DFT results

At the r2SCAN level, V3PtC in R-3m shows an average partial charge on vanadium by Bader partitioning of 1.29 e, an average partial charge on platinum by Bader partitioning of -1.87 e and an average partial charge on carbon by Bader partitioning of -1.99 e.
At the r2SCAN level, MgZrTi in Cmcm shows an average partial charge on titanium by Bader partitioning of -0.11 e.
At the r2SCAN+rVV10 level, monoclinic Na3NpSb2Te6 in C2/m shows an average partial charge on sodium by Bader partitioning of 0.85 e, an average partial charge on neptunium by Bader partitioning of 1.66 e, an average partial charge on antimony by Bader partitioning of 0.73 e and an average partial charge on tellurium by Bader partitioning of -0.95 e.
According to r2SCAN+rVV10, rhombohedral Cs3LiNp3S8 in R-3m has an average partial charge on cesium by Bader partitioning of 0.81 e, an average partial charge on lithium by Bader partitioning of 0.91 e, an average partial charge on neptunium by Bader partitioning of 2.05 e and an average partial charge on sulfur by Bader partitioning of -1.18 e.